First-principles data

At the DFT (r2SCAN) level, an O atom (bonded to 2 In and 1 Ga; 3.87 Å from the defect) (the lower in shift of 2 such) at interstitial H (charge +1; as a hydroxyl; nearest metals In at 2.5 Å, In at 2.6 Å, In at 2.7 Å, In at 2.7 Å and Ga at 3.2 Å) in amorphous In-Ga oxide (In:Ga = 2:1) (remark: not checked against measurements; a learned potential made the glass; without the cell's charged background, about 0.2 eV higher per unit of positive charge; with the core hole its sign may differ) shows an initial-state O 1s binding-energy shift (relative to its element's mean in the defect-free film) of 0.14 eV and an initial-state O 1s binding-energy shift (relative to the same atom without the defect) of 0.07 eV.
According to DFT (r2SCAN), an O atom (bonded to 2 Ga and 1 Zn; 2.62 Å from the defect) at interstitial H (charge -1; as H on metal; nearest metals Ga at 1.5 Å, Ga at 2.7 Å, Ga at 2.8 Å, Ga at 3.2 Å and Zn at 3.3 Å) in a-InGaZnO$_4$ (low density, 5.53 g/cc) (remark: not checked against measurements; a learned potential made the glass; usually not the lowest form at this charge; includes a lasting rearrangement of the glass; without the cell's charged background, about 0.2 eV higher per unit of positive charge; with the core hole its sign may differ) has an initial-state O 1s binding-energy shift (relative to its element's mean in the defect-free film) of -0.07 eV and an initial-state O 1s binding-energy shift (relative to the same atom without the defect) of -0.31 eV.
At the DFT (r2SCAN) level, an O atom (bonded to 2 In and 1 Ga; to 3 In and 1 Ga without the defect; 3.45 Å from the defect) at interstitial H (charge -1; as H on metal; nearest metals In at 1.8 Å, Zn at 2.1 Å, Ga at 2.7 Å, Zn at 3.1 Å and Ga at 3.5 Å) in In-Ga-Zn oxide (amorphous, 3:2:1 metal atomic ratio) (remark: not checked against measurements; a learned potential made the glass; usually not the lowest form at this charge; without the cell's charged background, about 0.2 eV higher per unit of positive charge; with the core hole its sign may differ) shows an initial-state O 1s binding-energy shift (relative to its element's mean in the defect-free film) of -0.37 eV and an initial-state O 1s binding-energy shift (relative to the same atom without the defect) of 0.06 eV.
According to DFT (r2SCAN), an O atom (bonded to 1 In and 2 Ga; 3.76 Å from the defect) at an O vacancy holding one H (charge -1; as H on metal; the missing O was bonded to 2 In and 2 Ga; nearest metals In at 1.8 Å, Ga at 2.0 Å, In at 2.1 Å, Ga at 2.5 Å and Ga at 3.7 Å) in amorphous In-Ga oxide (In:Ga = 1:2) (remark: not checked against measurements; a learned potential made the glass; metals trap two of the electrons, and in HSE06 such forms are almost never as stable as charge +1; without the cell's charged background, about 0.2 eV higher per unit of positive charge; with the core hole its sign may differ) has an initial-state O 1s binding-energy shift (relative to its element's mean in the defect-free film) of -0.07 eV and an initial-state O 1s binding-energy shift (relative to the same atom without the defect) of -0.31 eV.